Calculated properties

According to r2SCAN+D3(BJ)-ATM+SOC, Rb<sub>2</sub>H<sub>2</sub>Te (space group C2/c, no. 15) (remark: doubtful) has a directional harmonic mean hole mass ⟨1/m<sub>h</sub>*⟩⁻¹ of 3.841 m_e. At the DFT (PBEsol) level, a MoSi<sub>2</sub>O<sub>6</sub>(001) slab (space group C2/c, no. 15) (9.7 Å slab) shows a computed E<sub>g</sub> (direct) of 0.558 eV. According to DFT (PBEsol), tellurium on the copper site (TeCu) in 3R-ScCuO<sub>2</sub> (1-in-7 replacement) has a ΔE<sub>sub</sub> of 0.7 eV. At the BEEF-vdW level, tin on the gallium site (SnGa) (next to 8 Ga and 1 Ge) in Ga<sub>8</sub>Ge (space group C2/m, no. 12) (1-in-24 replacement) (remark: doubtful: it includes the strain energy of another functional's geometry) shows a ΔE<sub>sub</sub> of 0.2 eV. At the r2SCAN+D3(BJ) level, the (001) surface of Sc2ZrN3 (space group Immm) (19.1 Å film) shows a surface formation energy of 3.2 J/m². According to DFT (LDA), a Rh<sub>3</sub>Cu<sub>4</sub>(110) slab (space group I4/mmm, no. 139) (7.5 Å slab) has an electronic density of states near the Fermi level (within about 0.2 eV) of 1.336 states/eV per atom. At the DFT (LDA) level, a Cs<sub>2</sub>BaSn<sub>2</sub>S<sub>4</sub>(010) slab (space group C2/m, no. 12) (8.3 Å slab) (remark: doubtful: it includes the strain energy of another functional's geometry) shows a surface formation energy of 0.3 J/m². At the DFT (r2SCAN) level, Mo substituting for Ta in TaPt6Ga (space group P4/mmm) (1 in 4) shows a cell parameter a of 3.946 Å, a unit-cell parameter c of 7.855 Å, a ⟨d<sub>NN</sub>⟩ (dopant site, 12-fold coordination) of 2.773 Å and a change in average atomic volume of -0.244 %.